DFT results

Calculations on a surface Cu atom (bonded to 9 Cu, and to Ti of the adsorbate; 0.1 Å above the adsorbate-free surface's top heavy atom) beside intact adsorbed Ti(NMe2)4 on bare Cu(111) slab (adsorbed at a surface density of 0.67 × 10¹⁴ per cm²) with PBEsol ΔSCF on r2SCAN+rVV10 geometries (remark: its lab check passed, but had no case like this) yield a BE(Cu 2p3/2) relative to the Fermi edge with single-line experimental calibration of 932.55 eV and a Cu 2p3/2 BE shift from the substrate signal of -0.26 eV.